When RuIr7 (space group Fm-3m) is calculated with PET-OMAD-S (machine-learned potential), the formation energy is 0.0 eV atom⁻¹.
When YPdMgGe2 (space group I-4m2) is calculated with PBEsol+SOC, the D(E) averaged from about 0.2 eV below to about 0.2 eV above EF is 0.217 states/eV per atom.
When LiScSn2O6 (space group R3) (+1.2% uniaxial strain along [0001]) is calculated with r²SCAN, the ΔE vs. the undeformed cell is 1.002 meV/atom and the applied uniaxial stress (σ > 0 for tension) is 2.348 GPa.
When Sc2HfPt2 (space group P-3m1) is calculated with TM, the D(E) averaged from about 0.2 eV below to about 0.2 eV above EF is 0.585 states/eV per atom.
When CoAsS (space group Pmn21) (+1.2% shear strain between [010] and [001]) is calculated with optB88-vdW, the D(E) averaged from about 0.2 eV below to about 0.2 eV above EF is 0.100 states/eV per atom, the ΔE vs. the undeformed cell is 0.795 meV/atom and the τ is 1.400 GPa.
We ran HSE on Ta2Nb2NiPd (space group P4mm) and found that its D(E) averaged from about 0.4 eV below to about 0.4 eV above EF is 0.625 states/eV per atom.
When PdAuNiSn (space group P3m1) (fixed InAuNiSn cell) is calculated with WC, the D(E) averaged from about 0.2 eV below to about 0.2 eV above EF is 0.521 states/eV per atom and the mean Fermi speed is 4.485 10⁵ m/s.
When MgHgZn2Te4 (space group P3m1) (-3% biaxial strain in the (0001) plane, other dimensions held) is calculated with r²SCAN, the calculated direct band gap is 1.008 eV.
When Sr2AlNbO6 (space group Fm-3m) is calculated with GGA-PBEsol, the isotropic aggregate VP is 7.724 km/s, the vt (polycrystal) is 4.508 km/s and the ΘD (elastic) is 655.3 K.
When NiPtF6 (space group R-3) (-0.75% biaxial strain in the (10-10) plane) is calculated with SevenNet-0 (machine-learned potential) (remark: without LO-TO splitting), the highest Γ-point phonon frequency is 581 cm⁻¹.
When Pt2Cu3 (space group R-3m) (+1.2% equibiaxial strain in (0001)) is calculated with GGA-PBEsol, the calculated electronic band gap is 0.0 eV.
We ran DD-r²SCANH+SOC on clausthalite (PbSe) (+0.5% equibiaxial strain in (110)) (remark: doubtful: the gap is so narrow that the bands may be crossed or inverted) and found that its calculated direct band gap is 0.181 eV. Experiment gives unstrained PbSe (rocksalt, Fm-3m) a smallest direct gap of 0.29 eV (300 K, direct).